[transition-state theory on optB88-vdW//r2SCAN+rVV10 (no better than guessing on published processes)] bare Mo(110) vs. a-SiO2 (4.1 OH/nm²), initial uptake of (cyclopentadienyl)tris(dimethylamido)hafnium with no inhibitor, under 10 Pa of precursor (remark: r2SCAN+rVV10 missed its lab check on sticking probabilities; first steps on ideal surfaces, not a film's selectivity; one patch of a glass that a learned potential made; the slab has a lower form; this approach missed its lab check on selectivity; uptake on Mo(110) may be too high): orders of magnitude by which uptake on Mo(110) is faster than on SiO2 at 150 °C = 0.0, orders of magnitude by which uptake on Mo(110) is faster than on SiO2 at 250 °C = 0.0, orders of magnitude by which uptake on Mo(110) is faster than on SiO2 at 350 °C = 0.0
[r2SCAN+rVV10//rev-vdW-DF2] surface step cyclo[C(CH2CH3)(SiH)CHCHCHCH]* → cyclo[C(CH2CH3)(Si)CHCHCHCH]* + H* on the Ru/Si-terminated CsCl-type RuSi(110) surface (remark: not checked against measurements): reaction energy E_rxn, non-interacting separate adsorbates = 0.34 eV
[DLPNO-CCSD(T)/CBS//B3LYP-D4 plus ωB97M-V/SMD solvation] the aqueous cleavage of the Si-N bond of Si(NHSiH3)2F-NHSiH3 (a cluster model of silicon nitride) by OH⁻, 3 further explicit waters, etchant at 1 mol/L, associative path (remark: this method missed its lab check; ωB97M-V's Si-N barriers are far below those from measured etch rates): activation free energy at 25 °C (largest rise from the reactants or any earlier minimum) = 58.0 kJ/mol, lg(k/s⁻¹) per bond from Eyring theory at 25 °C and c(etchant) = 1 mol/L = 2.6
[ωB97M-V/SMD//B3LYP-D4] Si–O bond cleavage by aqueous F⁻ in the low-k organosilicate cluster model Si(CH3)2(OH)-OSiH3, 3 extra explicit H2O, [etchant] = 1 M, associative pathway (remark: this method missed its lab check): gas-phase electronic energy component of the Gibbs free energy of activation at 25 °C = -78.4 kJ/mol, continuum solvation contribution to the Gibbs energy of activation at 25 °C = 78.2 kJ/mol, zero-point energy contribution to the Gibbs free energy of activation at 25 °C = 15.0 kJ/mol, thermal enthalpy contribution to the Gibbs free energy of activation at 25 °C = -5.5 kJ/mol, entropy term (-TΔS) of the free energy barrier at 25 °C = 68.1 kJ/mol
[HSE06 on r2SCAN geometries] amorphous oxide with a metal composition of In:Ga:Zn = 1:1:2, O atom (bonded to 1 In, 1 Ga and 2 Zn; 2.55 Å from the defect) at an O vacancy (charge 0; the missing O was bonded to 1 In, 1 Ga and 2 Zn; nearest metals Zn at 1.6 Å, Zn at 1.7 Å, In at 2.1 Å, Ga at 2.9 Å and Ga at 3.7 Å) (remark: such values missed their lab check; a learned potential made the glass; includes a lasting rearrangement of the glass; the sign means little, as η is near 1): ¹⁷O C_Q = 2.35 MHz
[r2SCAN molecular dynamics] pristine (-111) facet of m-ZrO2, recoil ejection of O from the surface, outermost O atom with 2 O-Zr bonds to the surface, 10.6 eV recoil along the outward surface normal, 1.33 nm² cell, 0 K, single trajectory: force on oxygen directed back towards the surface at 4.9 fs = 5.32 eV/Å, force on oxygen directed back towards the surface at 10.56 fs = 5.43 eV/Å, force on oxygen directed back towards the surface at 16.35 fs = 3.15 eV/Å, force on oxygen directed back towards the surface at 24.68 fs = 1.63 eV/Å, force on oxygen directed back towards the surface at 34.19 fs = 1.15 eV/Å, force on oxygen directed back towards the surface at 44.9 fs = 0.82 eV/Å
[transition-state theory on RPBE//r2SCAN+rVV10] α-cristobalite SiO2 cut along the (101) plane and hydroxylated to 4.9 Q³ Si–OH groups per nm², etch step (*O)2SiF2 + H2(g) → (*O)SiHF2 + *OH (H2 breaking the Si-O back bond; once the site has reacted with 1 HF), 1.63 nm² slab model (remark: r2SCAN+rVV10 missed its lab check on barriers): log10 of the forward rate per vacant site (s⁻¹) from the gas at a reactant partial pressure of 1 Torr and 25 °C = -40.0, log10 of the forward rate per vacant site (s⁻¹) from the gas at a reactant partial pressure of 1 Torr and 250 °C = -21.5, log10 of the forward rate per vacant site (s⁻¹) from the gas at a reactant partial pressure of 1 Torr and 600 °C = -11.7
[r2SCAN with a full core hole] amorphous oxide with a metal composition of In:Ga:Zn = 4:1:1, O atom (neighbours Ga at 1.82 Å (which has 4 O), Zn at 1.85 Å (4 O), In at 2.22 Å (4 O); 3.37 Å from the defect) at an O vacancy (charge 0; the missing O was bonded to 3 In and 1 Ga; nearest metals Ga at 1.5 Å, In at 1.8 Å, In at 2.3 Å, In at 2.8 Å and In at 3.8 Å), broadening = 1 eV, energy calibrated to expt. ZnO peak (remark: not checked against measurements; a learned potential made the glass): O K-edge σ_abs at peak 1 of 6 = 0.82 Mb, O K-edge XAS intensity at the top of peak 2 of 6 (as a cross section) = 0.86 Mb, photoabsorption cross-section σ at the 3rd of 6 O K-edge peaks = 0.79 Mb, O K-edge absorption cross section at the 4th of 6 peaks = 0.61 Mb, O K-edge absorption cross section at the 5th of 6 peaks = 0.51 Mb, O K-edge absorption cross section at the 6th of 6 peaks = 0.50 Mb
[transition-state theory on rev-vdW-DF2//r2SCAN+rVV10] Mo(110) (clean surface), reaction Hhfac → C5HF6O2* + H* (by C-H scission; Hhfac = hexafluoroacetylacetone (enol)), lateral cell area 1.12 nm², under 10 Pa of gas (remark: this method missed its lab check on sticking probabilities; assumes that the H is carried off): lg(r_net / s⁻¹) per site, competing pathways excluded, T = 150 °C = 4.2, lg(r_net / s⁻¹) per site, competing pathways excluded, T = 250 °C = 4.2, lg(r_net / s⁻¹) per site, competing pathways excluded, T = 350 °C = 4.2, lg(r_net / s⁻¹) per site, competing pathways excluded, T = 450 °C = 4.1
[r2SCAN with half a core hole] low-density amorphous structure of InGaZnO4 at 5.24 grams per cubic centimetre, O atom (neighbours Zn at 1.86 Å (which has 4 O), Zn at 1.91 Å (4 O), In at 2.11 Å (5 O)), undefected host, quenched structure no. 3, broadening width 1 eV, energies corrected to reproduce the experimental peak in ZnO (remark: not checked against measurements; a learned potential made the glass): O K-edge σ_abs at peak 1 of 2 = 0.88 Mb, O K-edge XAS intensity at the top of peak 2 of 2 (as a cross section) = 1.12 Mb
[ωB97M-V without VV10//ωB97X-D3(BJ)] gaseous SbH3, name: antimony trihydride (remark: not checked against measurements): mean static electronic polarizability ⟨α⟩ = 6.85 Å3
[PBE0-D3(BJ)/SMD//B3LYP-D4] aqueous-phase scission of the silicon–nitrogen bond in Si(NH2)3-N(CH3)SiH3 (a molecular model for SiCN) by the OH⁻ ion, 3 extra explicit H2O, [etchant] = 1 M, associative pathway (remark: this method missed its lab check; in ωB97M-V/SMD it lies below a neighboring minimum, so is no barrier from that side): Gibbs energy ΔG of transition state 3 (hydrogen transfer step) with respect to infinitely separated reactants at 25 °C = 56.2 kJ/mol